Within RPBE ΔSCF on r2SCAN+rVV10 geometries, a C atom (bonded to H and 2 C, and to Si of the surface; one of 2 alike) of intact adsorbed CpH on pristine CoSi2(111) terminated by a complete Si–Co–Si triple layer (adsorbed at a surface density of 0.91 × 10¹⁴ per cm²) (remark: not checked against measurements) is found to have a core-level C 1s binding-energy shift (relative to C bonded to H and 2 C in gaseous CpH, C-C 1.35 to 1.49 Å, after adding the adsorbate-free surface's work function) of -1.09 eV.
NH_ads → H_ads + N_ads on the (100) surface of rhodium was studied in optB88-vdW//rev-vdW-DF2 (remark: not checked against measurements), where its reaction energy for separately adsorbed reactants and products equals 0.23 eV.
An ordered monolayer of the thiol C10H5F17S (R-SH → RS* + ½ H2, R = 1H,1H,2H,2H-perfluorodecyl) on clean Re(0001) was studied in r2SCAN+rVV10 on rev-vdW-DF2 geometries (remark: this kind of calculation missed its lab check), where its most favourable monolayer density in terms of energy per molecule (of 2.54, 3.05 and 3.81) equals 3.05 molecules/nm².
Within r2SCAN + T-matrix, tellurium on the carbon site in 4H-SiC (4H, C(k) site, neutral charge state) (remark: not checked against measurements) is found to have a lowest resonant phonon-scattering frequency, sharp or broad, from the scattering phase shifts of 4.0 THz.
Within r2SCAN on HSE06 geometries, yttrium on the germanium site in rutile GeO2 (charge 0, spin 1/2, about Cs symmetry, nucleus: Ge with 6 O at 1.79 to 1.93 Å, 1.93 Å from the atom with the most spin) (remark: the isotropic part lacks core polarization) is found to have an a_iso(⁷³Ge) of 7.06 MHz and a ⁷³Ge dipolar hyperfine constant T (A∥ = a_iso + 2T) of 0.19 MHz.
A pair made of oxygen at an interstitial site and a substitutional sulfur atom in diamond cubic Si (Fd-3m) (charge-state-specific ground-state geometry) was studied in DFT (r2SCAN), where its lowest eigenvalue of the elastic dipole tensor in charge state 0 (positive for lattice expansion) equals -7.0 eV, its intermediate eigenvalue of the elastic dipole tensor in charge state 0 (positive for lattice expansion) equals 2.1 eV and its maximum eigenvalue of the elastic dipole tensor Pij for q = 0 (positive = expansive) equals 12.9 eV.
the gas-phase dissociative electron attachment e⁻ + ZrCl4(NCMe) → ZrCl3(NCMe) + Cl⁻ (NCMe: acetonitrile) was studied in ωB97M-V//ωB97X-D3(BJ) (remark: not checked against measurements), where its thermochemical onset at 0 K equals 0.93 eV.
Within HSE06 on r2SCAN geometries, an O atom (bonded to 2 Ga and 1 Zn; 2.87 Å from the defect) at interstitial H (charge +1; as a hydroxyl; nearest metals Ga at 2.3 Å, Zn at 2.6 Å, Zn at 2.6 Å, Ga at 3.1 Å and Zn at 3.1 Å) in amorphous Ga-Zn oxide (Ga:Zn = 2:1) (remark: such values missed their lab check; a learned potential made the glass; the sign means little, as η is near 1) is found to have an oxygen-17 quadrupolar coupling C_Q of 5.03 MHz.